DFT results

According to PBEsol, Sn2HfTiO6 [Pmm2, No. 25] (remark: doubtful: it includes the strain energy of another functional's geometry) has a formation energy of -2.4 eV atom⁻¹. At the PBEsol level, Ta2W3C2N3 [P3m1, No. 156] shows a formation energy of -0.7 eV atom⁻¹.